Calculated properties

At the HSE level, SrAuAg [Pnma] (remark: doubtful: it includes the strain energy of another functional's geometry) shows an energy of formation of -0.51 eV per atom. According to MACE-MPA-0 (machine-learned potential), Ba$_2$CuO$_7$Si$_2$ [P-42$_1$m] has an energy of formation of -2.70 eV per atom. At the r²SCAN+rVV10 level, Ga$_5$InSe$_5$Te [Cm] shows an energy of formation of -0.61 eV per atom. According to AM05, Cd$_4$Pt [I4/m] (remark: doubtful: it includes the strain energy of another functional's geometry) has an energy of formation of -0.15 eV per atom. According to GGA-PBEsol, PtRh$_2$ [I4/mmm] has an energy of formation of -0.02 eV per atom. At the r²SCAN+D3(BJ) level, ordered Hf$_{0.25}$Zr$_{0.25}$Ti$_{0.5}$S$_2$ [P-1] shows an energy of formation of -1.72 eV per atom. According to optB88-vdW, ordered Sc$_{0.25}$Ga$_{0.25}$Al$_{0.25}$In$_{0.25}$N [Pm] has an energy of formation of -1.01 eV per atom. According to r²SCAN+D3(BJ), Pt$_2$Se$_{10}$Sn$_2$Ti [C2/m] has an energy of formation of -0.60 eV per atom. According to SCAN+rVV10, ordered Ti$_3$Al$_{0.5}$In$_{0.5}$O [Amm2] (remark: doubtful: it includes the strain energy of another functional's geometry) has an energy of formation of -1.39 eV per atom. According to r²SCAN, AuRu$_2$Sc$_3$ [P4/mmm] has an energy of formation of -0.77 eV per atom. At the PET-OMat-S (machine-learned potential) level, BaCaGa6SiGe [Amm2] shows an energy of formation of -0.32 eV per atom. According to MACE-MPA-0 (machine-learned potential), CaS$_3$Ti [I4/mcm] has an energy of formation of -1.47 eV per atom. According to r²SCAN+rVV10, Ba$_6$NiPt [P-31c] (remark: doubtful: it includes the strain energy of another functional's geometry) has an energy of formation of -0.21 eV per atom. At the GGA-PBEsol level, ordered In$_{0.25}$Al$_{0.75}$As$_{0.125}$P$_{0.125}$Sb$_{0.75}$ [Cm] shows an energy of formation of -0.13 eV per atom. At the PET-MAD-S 1.6 (machine-learned potential) level, Ge$_3$SnY$_3$ [Cmcm] shows an energy of formation of -0.87 eV per atom. At the r²SCAN+rVV10 level, AuNiSn$_4$ [P2$_1$/c] shows an energy of formation of -0.07 eV per atom. At the r²SCAN+rVV10 level, CoTa [P6$_3$/mmc] shows an energy of formation of -0.12 eV per atom. According to PET-OMat-S (machine-learned potential), Ge$_4$Ni$_3$Pd$_3$Pt$_2$Si$_4$ [I4mm] has an energy of formation of -0.39 eV per atom. At the PET-OMat-S (machine-learned potential) level, HfMgSc [P4/nmm] shows an energy of formation of -0.02 eV per atom. According to rVV10, MoWRe2S4Te4 [#8] has an energy of formation of -0.32 eV per atom. According to r²SCAN+rVV10, CsPbTlBr6 [P312] (remark: doubtful: it includes the strain energy of another functional's geometry) has an energy of formation of -1.25 eV per atom. At the SevenNet-0 (machine-learned potential) level, Ta2Ni3Zn [P63/mmc] shows an energy of formation of -0.22 eV per atom. According to GGA-PBEsol, Au$_2$RhSc [I-4m2] has an energy of formation of -0.65 eV per atom. At the r²SCAN+rVV10 level, IrO$_4$Ru [I4$_1$md] shows an energy of formation of -1.12 eV per atom. According to r²SCAN, Al$_8$Pt$_3$Ru$_5$ [Pm-3m] has an energy of formation of -0.98 eV per atom. Experiment gives In2Te (phase not stated) a formation enthalpy of -19 kcal/mol (298 K). According to r²SCAN, In$_2$Te [P-3m1] has an energy of formation of -0.28 eV per atom. According to GGA-PBEsol, Cu2GeSTe2 [Imm2] has an energy of formation of -0.13 eV per atom. According to HSE, Al$_6$Co$_2$Ni$_3$Pt [P2/m] (remark: doubtful: it includes the strain energy of another functional's geometry) has an energy of formation of -0.76 eV per atom. Measurements on O2Si (cristobalite) find a formation enthalpy of -909.5 kJ/mol (298 K, marked uncertain). At the PBEsol+D3(BJ) level, keatite (O$_2$Si) (remark: doubtful: it includes the strain energy of another functional's geometry) shows an energy of formation of -2.76 eV per atom. According to r²SCAN, Al$_2$Co$_3$Nb [P4/mmm] has an energy of formation of -0.37 eV per atom. At the TM level, Ba$_2$Ir$_3$O$_9$ [I23] (remark: doubtful: it includes the strain energy of another functional's geometry) shows an energy of formation of -1.48 eV per atom. At the r²SCAN level, CoInLa$_2$ [Cmcm] shows an energy of formation of -0.29 eV per atom.